First-principles data

PBE+rVV10L run on 3R-MoSSe [R3m], sheet, 2 layers (remark: doubtful) finished: electron affinity = 5.0 eV
PBEsol run on tetragonal Sc₈AlInN₁₀ [P4/m] finished: density = 4.799 g/cm³, mean distance to the nearest neighbour = 2.175 Å, lattice constant a = 7.049 Å, lattice constant c = 4.468 Å, mean distance from In to its 6 nearest neighbours = 2.281 Å, mean distance from Al to its 6 nearest neighbours = 2.186 Å
PBEsol run on (0001)-oriented α-quartz SiO₂ surface, 9.1-Å-thick slab finished: theoretical band gap = 3.7 eV; vs lab value: bulk SiO2 (α-quartz, P3121): band gap 8.9 eV
MACE-MPA-0 (machine-learned potential) run on (100)-oriented orthorhombic WMo₂ surface [Fmmm], 7.8-Å-thick slab finished: surface energy = 3.5 J/m2